Calculated properties

r2SCAN meta-GGA run on monoclinic YHf2ZrN4 [P21/m, no. 11], (0 0 1)-oriented surface finished: surface formation energy = 1.3 J m⁻²
DFT (PBEsol) run on orthorhombic HfCd [Cmcm, no. 63], (0 0 1)-oriented surface finished: surface formation energy = 1.4 J m⁻²